Simulation summary

With r²SCAN+D3(BJ), we obtain for HfTiS<sub>2</sub>Se<sub>2</sub> (space group P-3m1, trigonal) (external pressure of 6 GPa) a cell length a of 3.498 Å, a c of 11.16 Å, a density of 6.292 g/cm³, an average distance from each atom to its closest neighbor of 2.510 Å and a mean Hf-site bond distance (CN = 6) of 2.500 Å.